Simulation summary

Sc3ZrO (Cm) / r2SCAN / number of 3d electrons per scandium atom in filled states 1.8 / band center ε_3d − E_F of occupied Sc states -1.25 eV / number of 4d electrons per zirconium atom in filled states 3.1 / band center ε_4d − E_F of occupied Zr states -0.95 eV / number of 2p electrons per oxygen atom in filled states 5.0 / band center ε_2p − E_F of occupied O states -6.30 eV